DFT results

Ta2C [P-3m1], Ca on Ta's site by DFT-r2SCAN (remark: not checked against measurements) -> heat of solution of calcium (references: bulk Ca and bulk Ta) 3.47 eV
reaction of adsorbed RhCl(CO)2 with adsorbed BH2 to form adsorbed Rh(CO)2 and BH2Cl on Rh(100) by RPBE//rev-vdW-DF2 (remark: only an estimate, as no saddle converged; further bonds break past the saddle) -> energy barrier measured from the isolated adsorbed reactants 1.04 eV
gaseous Pt(CO)3(CNMe)⁺, doublet, cation of: tricarbonyl(methyl isocyanide)platinum by ωB97X-D3(BJ) -> shortest distance from the central platinum atom to a ligand carbon atom 2.005 Å, longest Pt–C distance from the central atom to a ligand 2.043 Å, minimum C-Pt-C angle 92 degrees, largest C–Pt–C bond angle 153 degrees
bare amorphous HfO2, surface Hf atom (bonded to 5 O, and to O of the adsorbate; 1.8 Å below the adsorbate-free surface's top heavy atom) beside reacted acetylacetone (enol) (split into C5H7O2 (on Hf) and H (on O)), coverage 0.84 per nm² by PBEsol ΔSCF on r2SCAN+rVV10 geometries (remark: its lab check passed, but had no case like this; one small patch, and a learned potential made the glass; other products may be lower; less sure for a transition metal in a compound) -> hafnium 4f7/2 core-electron binding energy shift (ΔCEBE) from the same level in the substrate 0.29 eV
hydroxylated α-cristobalite SiO2(101) (single silanols, 4.9 OH/nm²), band of the Ru-N stretch of NH2 bonded to N and Ru (mixed with the skeletal bend at NH bonded to N and Ru; one mode per cell) at the reacting site after the step O-Ru(EtCp)* + N2H4 → O-Ru(NHNH2)* + EtCpH (earlier: Ru(EtCp)(dmpd) binds at O-H and loses dmpd as Hdmpd; dmpd = 2,4-dimethylpentadienyl), A_cell = 1.6 nm² by rev-vdW-DF2 (remark: the product may have lower forms) -> mean bond length ⟨r⟩ of the stretching bonds 2.072 Å
As2Se3 (amorphous), one H2 molecule, guest in the most stable position of one cell, its centre 3 Å from the nearest atom of the empty glass, nearest guest–host pair H–Se at 3.00 Å by r2SCAN on r2SCAN+rVV10 geometries (remark: not checked against measurements; a learned potential made the glass) -> E_sol (vs. free gas, < 0 if bound) 0.02 eV
V_Ga near the interface of SiO2 on the polar faces of Al0.25Ga0.75N, 1.2 Å into the Al0.25Ga0.75N from interface 2 (N-face (000-1) Al0.25Ga0.75N against SiO2), site bonded to 4 N by DFT-HSE06 (remark: one site in one model; includes a wider rearrangement of the stack; not converged with the cell's size; this method missed its lab check) -> vertical charge transition level above the Al0.25Ga0.75N VBM (charge +2 → +1) 3.20 eV, relaxation energy after the vertical transition from charge +2 to +1 1.34 eV, vertical charge transition level above the Al0.25Ga0.75N VBM (charge +1 → +2) 0.53 eV, relaxation energy after the vertical transition from charge +1 to +2 1.34 eV, configuration-coordinate difference ΔQ between the +2 and +1 charge states 4.5 amu^½ Å
Si0.5Ge0.5(100), with OH on each dimer's Si and H on its Ge, on alternate sides of the row, Cl atom (bonded to Al; one of 3 alike) of intact adsorbed AlCl3, coverage 0.82 per nm² by r2SCAN ΔSCF on r2SCAN+rVV10 geometries (remark: its lab check passed, but had no case like this; one random arrangement of the alloy) -> Cl 2p3/2 BE (vs. E_vac of the adsorbate-free surface, one-point calibration to experiment) 203.84 eV